{"formula": "MgLaPd2Ge2(10-10) slab", "sg": "P-3m1", "case": "3.7 Å thick layer", "xc": "r²SCAN", "workfunction [eV]": 4.1}
{"formula": "MgScAu2", "case": "(110) film, about 9 Å thick, with Cu for the outermost Au", "xc": "mBEEF", "workfunction [eV]": 3.6}
{"formula": "Zr2TaFe(110) slab", "sg": "P4mm", "case": "4.4 Å thick layer", "xc": "LDA", "workfunction [eV]": 3.6}
{"formula": "TaTiSi2", "case": "(11-20)-oriented slab, ~7 Å thick ({110} of the parent cubic lattice)", "xc": "vdW-DF-cx", "workfunction [eV]": 4.7}
{"formula": "Sr6PtBi2(10-10) slab", "sg": "P-62m", "case": "7.6 Å thick layer", "xc": "r²SCAN", "workfunction [eV]": 2.6}
{"formula": "Ba2P(110) slab", "sg": "Fd-3m", "case": "11.6 Å thick layer", "xc": "LDA", "workfunction [eV]": 2.4}
{"formula": "Mg2Pd3Zn(110) slab", "sg": "P4/mmm", "case": "8.4 Å thick layer", "xc": "HSE", "workfunction [eV]": 4.0}
{"formula": "Ti2ZrMoTe8", "case": "sheet", "xc": "GGA-PBEsol", "workfunction [eV]": 4.8}